Calculated properties

When Hf2CoPtSi4 [Pm] (+1.5% biaxial strain in the (001) plane) is calculated with DFT (LDA), the cell length a is 6.089 Å, the length of lattice vector b is 3.012 Å, the c lattice constant is 6.635 Å, the mass per unit volume is 9.873 g/cm3, the ⟨dNN⟩ is 2.443 Å and the minimum distance from Hf to its nearest neighbors is 2.611 Å.

Measurements on ZnO (P63mc) find a band gap of 3.2 eV (wurtzite). When wurtzite ZnO [P63mc] is calculated with DFT-PBE, the calculated electronic band gap is 0.8 eV.

We ran MACE-MPA-0 (machine-learned potential) on Pd3Ir3GeSi2 [P-6] (remark: without LO-TO splitting) and found that its highest Γ-point phonon frequency is 361 cm-1.

When CsPbSnI5 [Fmmm] is calculated with DFT (LDA) (remark: doubtful), the CBM effective mass is 0.33 m_e.